According to GGA-PBEsol, hexagonal Al1 O6 Sc1 Y2 (P-6m2) has a hole eff. mass (directional harmonic avg.) of 1.406 m_0. According to PBE+D3, monoclinic Cu1 I1 Li2 S3 Te1 (Cm) has a hole eff. mass (directional harmonic avg.) of 0.783 m_0. At the GLLB-SC level, monoclinic Ga1 In1 O3 (Cm) shows a hole eff. mass (directional harmonic avg.) of 1.633 m_0. According to GGA-PBEsol, orthorhombic gallium orthovanadate (Cmmm) (5 GPa) has a hole eff. mass (directional harmonic avg.) of 1.712 m_0. At the revTPSS level, rhombohedral Cd1 Te2 Zn1 (R3m) (ε_biax = -1.2% in the (0001) plane) shows a hole eff. mass (directional harmonic avg.) of 0.191 m_0. At the GFN1-xTB (tight binding) level, monoclinic Ge1 N4 Si2 (Pm) (ε_biax = -2% in the (100) plane) shows a hole eff. mass (directional harmonic avg.) of 1.982 m_0, an E_strain of 9.361 meV/atom and an average in-plane stress (σxx + σyy)/2 (tensile > 0) of -6.416 GPa. At the vdW-DF-cx level, Ga5AlN6 (P31m) shows a hole eff. mass (directional harmonic avg.) of 0.438 m_0. According to GGA-PBE, monoclinic Cu1 Ga1 O8 W2 (P2) (under uniaxial strain of -3% in the [100] direction, other dimensions fixed) (remark: doubtful) has a hole eff. mass (directional harmonic avg.) of 2.850 m_0.